At the transition-state theory on r2SCAN+rVV10 level, the reaction Ru(chd)(CO)3 → Ru(chd)(CO)2* + CO* (Ru(chd)(CO)3 = tricarbonyl(1,3-cyclohexadiene)ruthenium) at a full inhibitor layer of aniline (bound by aniline → C6H6N* + ½ H2; 1.9 per nm²) on bare Ru(0001) (1.57 nm² cell, gas at 10 Pa) (remark: not checked against measurements; from a constrained structure, not a true saddle; with estimated vibrations) shows a log10 k_r (reverse reaction, k_r in s⁻¹) at 250 °C of 7.2 and a decadic logarithm of the reaction probability per incident molecule at 250 °C of 0.0.

According to transition-state theory on r2SCAN+rVV10, the reaction HfCl4 → HfCl3* + Cl* at a full inhibitor layer of hexafluoroacetylacetone (enol) (bound by Hhfac → C5HO2F6* + ½ H2; 2.0 per nm²) on bare W(110) (1.48 nm² cell, gas at 10 Pa) (remark: not checked against measurements; an unconfirmed saddle; with estimated vibrations) has a log10 k_r (reverse reaction, k_r in s⁻¹) at 250 °C of 11.3 and a log10(r_fwd / s⁻¹) per site at 250 °C, reverse reaction neglected of 4.1.

According to transition-state theory on optB88-vdW//r2SCAN+rVV10, the reaction Ru(tmm)(CO)3 → Ru(tmm)(CO)2* + CO* (Ru(tmm)(CO)3 = tricarbonyl(trimethylenemethane)ruthenium) at a full inhibitor layer of butanal (bound by butanal → C4H7O* + ½ H2; 5.9 per nm²), less one molecule per cell, on Mo (110), bare (A = 1.54 nm², P = 10 Pa) (remark: not checked against measurements; a spectator ligand has slipped on or left its metal; from a constrained structure, not a true saddle; the inhibitors move aside, over an unknown barrier; the top may be a constrained point on the way into the layer; with estimated vibrations) has a log10 k_r (reverse reaction, k_r in s⁻¹) at 250 °C of -2.1.

According to transition-state theory on ωB97M-V//r2SCAN+rVV10, the reaction O-H* + SiPh(OMe)3 → O-SiPh(OMe)2* + MeOH (SiPh(OMe)3 = trimethoxy(phenyl)silane) on amorphous HfO2 with 6.7 OH per nm² (1.19 nm² cell, gas at 10 Pa) (remark: r2SCAN+rVV10 missed its lab check on sticking probabilities; one patch of a glass that a learned potential made; the saddle covers only part of the step) has a log10 k_r (reverse reaction, k_r in s⁻¹) at 250 °C of 7.9 and a decadic logarithm of the reaction probability per incident molecule at 250 °C of -0.2.

According to transition-state theory on rev-vdW-DF2//r2SCAN+rVV10, the reaction MoOCl4 → MoOCl3* + Cl* at a full inhibitor layer of pyridine (bound by pyridine → C5H4N* + ½ H2; 4.5 per nm²) on bare TiN(100) surface (A = 1.78 nm², P = 10 Pa) (remark: not checked against measurements; a product has no bond to the surface, and might desorb; each molecule is taken to wait as the bound ion; its electronic state is in doubt; with estimated vibrations) has a log10 k_r (reverse reaction, k_r in s⁻¹) at 400 °C of 7.4.